Simulation summary

Crystal & Symmetry & Theory & Result \\
\hline
TiFeRhIn & F-43m, cubic & HSE06 & calculated band gap E_g 0.0 eV \\
LaCrSeO6 & P-31c, trigonal & r2SCAN+U & rigidity modulus 62.5 GPa; E-modulus 165 GPa; lateral contraction ratio ν 0.32; mass density 5.39 g cm⁻³; bulk modulus B 153 GPa; universal anisotropy 1.1 \\
Cs3Zr7BCl20 & R-3c, rhombohedral & r2SCAN+rVV10 & energy above the ground-state hull 1 meV atom⁻¹; crystal binding energy relative to isolated atoms 4.71 eV per atom; mass density 3.64 g cm⁻³ \\
Ag5Au4Sn & P-1 & r2SCAN & D(E_F) 0.28 per eV per atom \\